Computed values

## Au₂Ti (space group I4/mmm, tetragonal)
r2SCAN results
electrons per atom (filled shells, Ti 3d): 2.9
band centre from the Fermi level (filled shells, Ti 3d): -2.15 eV
electrons per atom (filled shells, Au 5d): 9.6
band centre from the Fermi level (filled shells, Au 5d): -5.27 eV

## In₄Au₅Ni (space group C2/m, monoclinic)
r2SCAN results
unscreened plasma energy of free electrons: 5.57 eV
least unscreened plasma energy over polarisations: 4.95 eV
lowest plasmon: 9.49 eV
plasmonic quality −ε1/ε2 at 633 nm: 0.74
sunlight absorbed by an opaque piece: 27 %
daylight through a 10 nm film: 26 %

## zinc orthosilicate (space group Pnma, orthorhombic)
r2SCAN shifted to the HSE06 gap results
refractive index at 589 nm (along a): 1.78
refractive index at 589 nm (along b): 1.80
refractive index at 589 nm (along c): 1.81
lab value: Zn2SiO4 (willemite, R-3): refractive index = 1.69 (single crystal, at 589 nm, in the basal plane), refractive index = 1.719 (single crystal, at 589 nm, along c)

## Ga₂Pd₆Ni (space group Fmmm, orthorhombic)
r2SCAN results
elastic constant (C11): 233 GPa
elastic constant (C12): 158 GPa
elastic constant (C13): 118 GPa
elastic constant (C22): 207 GPa
elastic constant (C23): 150 GPa
elastic constant (C33): 233 GPa